Simulation summary

## Cs2HgGeS4 in C2
LAK results
remark: doubtful: it includes the strain energy of another functional's geometry
enthalpy of formation: -0.90 eV atom⁻¹